DFT results

| Crystal | Case | Method | Remark | Shortest nonbonded distance from B of the adsorbed species to Si of the substrate surface [angstrom] | Largest B-H bond length change, adsorbed minus free molecule [angstrom] |
|---|---|---|---|---|---|
| B2H6 on clean CoSi2(111) with a Si-Co-Si trilayer termination | coverage 0.91 per nm², intact | r²SCAN+rVV10 | at best metastable, as a reacted form is lower in r2SCAN+rVV10 | 3.67 | 0.004 |